Calculated properties

r2SCAN meta-GGA gives an O atom (bonded to 1 In, 1 Ga and 2 Zn; 3.01 Å from the defect) at an O vacancy holding one H (charge +1; as H on metal; the missing O was bonded to 1 Ga and 2 Zn; nearest metals Ga at 1.9 Å, Zn at 2.1 Å, Zn at 2.2 Å, Zn at 3.0 Å and Ga at 3.0 Å) in low-density a-InGaZnO4 (ρ = 5.24 g/cm³) (remark: such values missed their lab check; a learned potential made the glass; includes a lasting rearrangement of the glass) a ¹⁷O quadrupole coupling constant (C_Q) of -1.84 MHz and a ηQ of 0.67.